Calculated properties

* bare Si(100), with buckled dimers (p(2×2)), C atom (bonded to 3 H and Pt; C-Pt 2.03 Å; one of 2 alike) of intact adsorbed Pt(MeCp)Me3, coverage 0.85 per nm²: r2SCAN+rVV10 (remark: partly dissociated, with a bond stretched by over 18%; at best metastable, as a reacted form is lower) shortest bond length C-H 1.09 Å, longest bond length C-H 1.10 Å, height above the adsorbate-free surface's top heavy atom 2.3 Å
* SiMe2Cl2 adsorbed on a free monolayer of MoS2, intact molecule, surface coverage 0.72 nm^-2: r2SCAN+rVV10 shortest nonbonded distance from adsorbate H to surface S 2.99 Å
* SiH2Cl2 adsorbed on fluorinated monoclinic ZrO2(-111), with 18.0 F per nm², coverage 0.75 per nm², intact: r2SCAN+rVV10 (remark: the surface is metastable, as it has a lower form) shortest nonbonded distance from adsorbate Cl to surface Zr 3.66 Å, largest change in Si-Cl bond length on adsorption 0.021 Å, largest change in Si-H bond length on adsorption -0.004 Å
* fluorite-type cobalt disilicide (Fm3̄m, cubic), Al_Co: PBEsol (remark: not checked against measurements) change in formation energy at a hydrostatic volume change of -1.5% 195 meV, change in formation energy at a hydrostatic volume change of +1.5% -193 meV, change in formation energy at -2% biaxial strain in the (001) plane 182 meV, change in formation energy at +2% biaxial strain in the (001) plane -234 meV, change in formation energy at -1% strain under uniaxial stress along [100] 28 meV, change in formation energy at +1% strain under uniaxial stress along [100] -33 meV
* first intermediate in H₃PO₄-induced Ga–Sb bond rupture in water for a Ga(OH)₂(H₂O)–SbH₂ cluster representing GaSb, 3 further explicit waters, etchant at 1 mol/L, a path on which the metal first binds the new group; at this point: with the bond whole and a new group other than water on the metal: B3LYP-D4/C-PCM Ga-Sb distance (bond to the leaving group) 2.609 Å
* beta-gallium oxide (C2/m, monoclinic), vacancy on the Ga sublattice, Ga_oct site, charge state -3, n_def = 1 × 10²⁰ cm⁻³, scattering by free carriers not included, isotropic average: HSE06 (partly with r2SCAN force constants) + T-matrix and Boltzmann transport (remark: the same calculation in r2SCAN missed its lab check on dopants that give free carriers; the defect's scattering is probably a little low; probably a little high, from the phonon mesh; a lower structure may have been missed; this charge state may not be the stable one) reduction of the lattice thermal conductivity at 300 K 24 %, added thermal resistivity at 300 K 19 m K/kW
* surface reaction Al(CH₃)₃* + TiCl₄* → Al(CH₃)₃Cl* + TiCl₃* on the Al-terminated γ-TiAl(110) surface: RPBE//rev-vdW-DF2 (remark: only an estimate, as no saddle converged; further bonds break past the saddle) activation barrier from the separately adsorbed reactants 1.74 eV
* SiH₃SiH₂ on the Si-terminated tetragonal MoSi₂(112) surface at an initial O coverage of 12.1 atoms/nm², supercell area of 1.24 nm²: r2SCAN+rVV10//rev-vdW-DF2 (remark: the same calculation in rev-vdW-DF2 missed its lab check on clean surfaces; the surface itself rearranges; the layer has a lower arrangement that the search missed; may include a further rebuilding of the surface) formation energy (against SiH4(g) and H2(g)) -0.28 eV, change in adsorption energy from the clean surface (positive if weaker) 0.68 eV
* bare Pt(111) surface, reaction HfCl4 → HfCl3* + Cl* at a full inhibitor layer of bis(dimethylamino)dimethylsilane (bound by SiMe2(NMe2)2 → SiC6H17N2* + ½ H2; 1.2 per nm²), less one molecule per cell,, lateral cell area 1.67 nm², under 10 Pa of gas: transition-state theory on rev-vdW-DF2//r2SCAN+rVV10 (remark: not checked against measurements; an unconfirmed saddle; with estimated vibrations) Arrhenius activation energy of the reaction from the adsorbed state (250 °C) 0.43 eV, log10 of the rate constant of the reaction from the adsorbed state in s⁻¹ (250 °C) 9.0, log10 of the reverse rate constant in s⁻¹ (250 °C) 10.4, log10 of the forward rate per site in s⁻¹, ignoring the reverse reaction (250 °C) 4.1
* a-In-Zn-O (cation ratio In:Zn = 1:3), nearest metal to an H on metal at interstitial H (charge -1): HSE06 ΔSCF on r2SCAN geometries (remark: not checked against measurements; a learned potential made the glass; some sites include a lasting rearrangement of the glass; most sites probably have a lower form) scatter (1σ) of the core-level Zn 2p binding-energy shift (over 15 sites where that is Zn) 0.21 eV
* PZT 50/50 (R3m, rhombohedral), La_Pb, at the 3a Wyckoff position with 9 O nearest neighbours, average distance 2.77 Å: DD-RSH-CAM (remark: a lower state may be missing; this method missed its lab check on levels) emission width at 300 K (hole capture at charge 0) 0.64 eV
* an isolated pair of neutral He and Sc atoms, lowest electronic state found, positive if the Sc end is positive: scalar-relativistic r2SCAN dipole moment (0.6 Å apart) 1.39 D, dipole moment (0.7 Å apart) 2.02 D, dipole moment (0.8 Å apart) 2.67 D, dipole moment (0.9 Å apart) 2.25 D, dipole moment (1 Å apart) 1.61 D, dipole moment (1.1 Å apart) 0.93 D
* rock salt Zn0.67Mg0.33O with uncompensated vacancies on 6.25% of the O sites, zero external stress, random alloy modelled by one Zn₃₂Mg₁₆O₄₅ SQS: r2SCAN+rVV10 (remark: this method missed its lab check) energy relative to the wurtzite phase 53.2 meV per formula unit
* rutile germanium dioxide (P4₂/mnm, tetragonal), Y_Ge, charge -1, atom: O with 2 Ge at 1.82 Å and 1 Y at 2.13 Å, 2.1 Å from the defect: PBEsol ΔSCF on r2SCAN geometries (remark: such values missed their lab check) core-level O 1s binding-energy shift (relative to the perfect crystal) -1.06 eV
* anatase titanium dioxide (I4₁/amd, tetragonal), Ru_Ti, dopant-favourable growth limit, (Δμ_Ru, Δμ_Ti) = (0, -6.41) eV with respect to the elements: r2SCAN with HSE06 band edges (remark: not checked against measurements) formation energy with Fermi level at valence band top (charge +4) -4.13 eV, formation energy with Fermi level at valence band top (charge +3) -3.46 eV, formation energy with Fermi level at valence band top (charge +2) -2.48 eV, formation energy with Fermi level at valence band top (charge +1) -1.39 eV, formation energy with Fermi level at valence band top (charge 0) 1.06 eV, formation energy with Fermi level at valence band top (charge -1) 4.06 eV
* β-Si3N4 (P63/m), C on Si's site, charge -1, spin 1/2, about C1 symmetry, nucleus: Si with 4 N at 1.72 to 1.75 Å, 2.72 Å from the atom with the most spin: r2SCAN on HSE06 geometries (remark: this charge is never the stable one) net spin on the atom (in its Voronoi cell) 0.014 electrons
* hexagonal Ni₃Sn, r2SCAN-relaxed structure: PBEsol + Boltzmann transport with a constant mean free path (remark: the same calculation in r2SCAN missed its lab check; the mean Hall coefficient's sign depends on the scattering that is assumed; so anisotropic that a polycrystal's value can lie far from the mean) ordinary weak-field Hall coefficient at 295 K (negative if electron-like) (field along a) -2.73 ×10⁻¹⁰ m³/C, ordinary weak-field Hall coefficient at 295 K (negative if electron-like) (field along c) 0.382 ×10⁻¹⁰ m³/C, ordinary weak-field Hall coefficient at 295 K (negative if electron-like) (averaged over directions) -1.70 ×10⁻¹⁰ m³/C
* zirconium trialuminide (Pm3̄m, cubic), Nᵢ: r2SCAN (remark: not checked against measurements) formation energy relative to that of N's most stable site (extreme Al-rich limit, where a native defect costs no energy) 0.38 eV, formation energy relative to that of N's most stable site (extreme Zr-rich limit, where a native defect costs no energy) 0.14 eV, formation energy relative to that of N's most stable site (chemical potentials midway between their two extremes) 0.00 eV
* amorphous In-Ga-Zn-O (In:Ga:Zn = 1:3:6), Zn atom (bonded to 4 O and 1 H; to 4 O without the defect; 1.75 Å from the defect) at an O vacancy holding one H (charge -1; as H on metal; the missing O was bonded to 1 Ga and 3 Zn; nearest metals Zn at 1.4 Å, Zn at 1.4 Å, Zn at 1.6 Å, Zn at 3.4 Å and Zn at 3.4 Å): r2SCAN (remark: such values missed their lab check; a learned potential made the glass; metals trap two of the electrons, and in HSE06 such forms are almost never as stable as charge +1) quadrupole coupling C_Q of ⁶⁷Zn 9.2 MHz, field-gradient asymmetry η 0.64
* the aqueous cleavage of the Si-H bond of Si-H at a corner of a ten-atom cage cut from silicon and capped with H, as on a (111) face (a cluster model of silicon) by HF2⁻, 3 further explicit waters, etchant at 1 mol/L, associative path: r2SCAN-D4/SMD//B3LYP-D4 (remark: this method missed its lab check) Gibbs energy barrier at 25 °C (largest rise from the reactants or any minimum reached first) 107.8 kJ/mol, log10 of the Eyring rate per bond in s⁻¹ (25 °C, 1 mol/L of etchant) -6.1
* gas-phase reaction CoCp(CO) + Si(NH2)(OSiH3)3 → CoH(NHSi(OSiH3)3)Cp(CO), second reactant: a molecular model of an amino group on oxide; surface modeled: silicon oxynitride: ωB97X-D3(BJ) reaction entropy at 298 K and 1 bar -232.4 J/(mol K), zero-point contribution to the reaction enthalpy 3.4 kJ/mol
* SiMe3(OMe) adsorbed on bare Mo(110), coverage 0.89 per nm², intact: r2SCAN+rVV10 (remark: this method missed its lab check) adsorption energy (negative if bound) -1.05 eV
* (101)-oriented alpha-cristobalite SiO₂ with 4.9 Q3 Si-OH surface sites per nm², band of the O-H stretch of hydrogen-bonded OH bonded to Si (one mode per cell) at the reacting site after the step O-H* + InMe3 → O-InMe2* + CH4, 1.6 nm² surface cell: rev-vdW-DF2 (remark: such values missed their lab check in r2SCAN+rVV10; the product may have lower forms) harmonic wavenumber 3305 cm-1
* gas-phase reaction Rh(Me-amd)(C2H4)2 → Rh(C2H4)2 + Me-amd, Me-amd: N,N'-dimethylacetamidinato: a collision-limit estimate on CCSD(T)//PBE0-D3(BJ) (remark: not checked against measurements; the program warned about an electronic state) log10 of an upper bound on the high-pressure rate constant in s⁻¹ (200 °C) -20.2, log10 of an upper bound on the high-pressure rate constant in s⁻¹ (300 °C) -13.3, log10 of an upper bound on the high-pressure rate constant in s⁻¹ (400 °C) -8.4